Computed values

compound, space group, case, functional, remark, result
"4H-SiC(0001), with one OH on each top Si atom", -, "reaction O-H* + HfCl4 → O-HfCl3* + HCl (first ligand exchange), 0.98 nm² cell", r2SCAN+rVV10, on the hexagonally stacked one of this polytype's two terraces, "transition-state interatomic distance of the H–Cl bond made in the reaction 1.67 Å; transition-state interatomic distance of the Hf–O bond made in the reaction 2.15 Å; d(O–H) at the TS (bond cleaved) 1.11 Å; d(Hf–Cl) at the TS (bond cleaved) 3.18 Å; lower bound on ν‡ (imaginary mode, absolute value) 52 cm⁻¹"
ceria (ceric oxide), Fm-3m, "indium substitutional on cerium, using elemental reference phases for the atomic chemical potentials", r2SCAN with HSE06 band edges, not checked against measurements, defect formation energy E^f for a mid-gap Fermi level 7.76 eV; stable charge state q at midgap E_F -1 e
splitting of CH3CH(C)NCHCNCCH* into co-products CH3CH(C)NCHCNC* and CH* on the (111) face of nickel, -, -, harmonic transition-state theory on optB88-vdW//rev-vdW-DF2, the same calculation in rev-vdW-DF2 missed its lab check on barriers; the saddle has no imaginary mode on a rigid slab; the surface itself rearranges, "log₁₀ of the forward rate constant k_f (s⁻¹) at 200 °C 3.7; log₁₀ of the forward rate constant k_f (s⁻¹) at 300 °C 5.2; log₁₀ of the forward rate constant k_f (s⁻¹) at 400 °C 6.3; log₁₀(k_−1/s⁻¹), reverse step, per site with θ = 1 for each reacting adsorbate, T = 300 °C 3.3"
Si dangling bond with two Si and one O back bonds near the interface of Si(001) with a ZrO2/SiO2 stack, -, "at a depth of 0.6 Å in Si, measured from interface 1 between its upper (001) face and SiO2", HSE06, one site in one model; one charge is only metastable; this method failed its lab check, "0/-1 CTL with respect to the VBM of Si 1.35 eV; E_C − E_t (0/-1, Si) -0.22 eV; (0/-1) charge transition level above the a-SiO2 VBM 5.31 eV; thermodynamic transition level (0/-1), energy below the conduction band minimum of amorphous SiO2 2.16 eV; (0/-1) charge transition level above the a-ZrO2 VBM 4.44 eV; thermodynamic transition level (0/-1), energy below the conduction band minimum of amorphous ZrO2 0.62 eV"
magnesium monoxide (MgO), -, "zinc in an interstitial position, N_defect = 1e20 cm^-3, charge state +2, free-carrier scattering omitted", HSE06 (partly with r2SCAN force constants) + T-matrix and Boltzmann transport, the same calculation in r2SCAN missed its lab check on dopants that give free carriers; the defect's scattering is probably a little low, ⟨τ_ph-def⁻¹⟩ at 2 THz 660 ns⁻¹; ⟨τ_ph-def⁻¹⟩ at 3 THz 750 ns⁻¹; ⟨τ_ph-def⁻¹⟩ at 4 THz 350 ns⁻¹; ⟨τ_ph-def⁻¹⟩ at 6 THz 340 ns⁻¹; ⟨τ_ph-def⁻¹⟩ at 8 THz 210 ns⁻¹; ⟨τ_ph-def⁻¹⟩ at 12 THz 320 ns⁻¹
gas-phase dissociation SiH3(hmds)⁺ → SiH3 + hmds⁺ (rearranged), -, hmds: bis(trimethylsilyl)amido, ωB97M-V//ωB97X-D3(BJ), not checked against measurements, ΔE of dissociation at 0 K 1.88 eV
the gas-phase dissociation OsF⁻ → Os + F⁻, -, -, ωB97M-V//ωB97X-D3(BJ), "not checked against measurements; includes a large, rough spin-orbit shift", ΔE of dissociation at 0 K 2.63 eV
elemental silicon (Si), -, "substitutional iridium, ground-state structure at each charge state q", HSE06, the spin is unsure, "ΔE_form at ε_vol = -1.5% (hydrostatic), q = -1, E_F at VBM -40 meV; ΔE_form at ε_vol = +1.5% (hydrostatic), q = -1, E_F at VBM 37 meV; formation energy relative to the unstrained crystal at -2% biaxial strain in the (001) plane, most stable orientation, defect charge -1, Fermi energy at the valence band edge -366 meV; formation energy relative to the unstrained crystal at +2% biaxial strain in the (001) plane, most stable orientation, defect charge -1, Fermi energy at the valence band edge -268 meV; change in defect formation energy at -1% strain under uniaxial stress along [110] for charge state -1, most favorable orientation, Fermi level at the VBM -140 meV; change in defect formation energy at +1% strain under uniaxial stress along [110] for charge state -1, most favorable orientation, Fermi level at the VBM -145 meV"
Cd3In, Pm-3m, "(001) surface orientation, [100] transport direction, no grain boundaries, purely diffuse surface scattering", PBEsol + a Boltzmann size-effect model, not checked against measurements; its bulk resistivity comes from a calculation that missed its lab check; the lattice has imaginary phonons at 295 K in one or more functionals, "ρ(295 K) of a square wire, w = h = 5 nm 25.4 uOhm cm; ρ(295 K) of a square wire, w = h = 10 nm 16.4 uOhm cm; ρ(295 K) of a square wire, w = h = 20 nm 11.9 uOhm cm"
the gas-phase ligand exchange Rh(acac)(cod) + Zn(C2H5)2 → Rh(C2H5)(cod) + Zn(C2H5)(acac), -, "acac: acetylacetonate, cod: 1,5-cyclooctadiene", transition-state theory with Eckart tunneling on PBE0-D3(BJ)//ωB97X-D3(BJ), "not checked against measurements; part of the path wasn't followed, so the barrier may be higher", log10 of the bimolecular rate constant in cm³/(molecule·s) at 100 °C (high-pressure limit) -19.1; log10 of the bimolecular rate constant in cm³/(molecule·s) at 200 °C (high-pressure limit) -18.5; log10 of the bimolecular rate constant in cm³/(molecule·s) at 300 °C (high-pressure limit) -18.2; log10 of the bimolecular rate constant in cm³/(molecule·s) at 400 °C (high-pressure limit) -17.9
SiO2-on-Si3N4 structure, -, O atom (bonded to 2 Si at 1.61 to 1.67 Å with an angle of 125°; 2.3 Å from the defect's centre; 0.8 Å into the amorphous Si3N4 from the interface) at a Si dangling bond (backed by two N and one O) with added Cl (charge 0; 0.1 Å into the amorphous SiO2 from the interface) in a stack, r2SCAN ΔSCF on HSE06 geometries, atoms' shifts narrowly missed their lab check; one small model of the interface; includes this model's interface dipole, ΔE_B(O 1s) referenced to the average line position inside the a-SiO2 layer without the defect -0.30 eV
(323) twin interface in beta-tin, -, -, PBEsol, not checked against measurements; a lower structure may exist; may depend on the cell's size; the boundary is a wide layer, W_sep 0.91 J m-2